First-principles data

## interstitial O at the coincidence interface of IrAl(110) with O-terminated α-quartz SiO2(0001), most stable site, one solute atom per 1.27 nm², matched at 10:6 surface cells, rotated by 0°, SiO2 strained by 1.4% and -0.6%
r2SCAN results
remark: an idealized interface, with no sites tried inside the SiO2; the partner has distorted; the host has moments that may be an artifact
shortest O-Al distance from the solute: 1.79 Å
Bader charge of the O solute: -1.75 e
Voronoi volume of the O solute: 12.8 Å³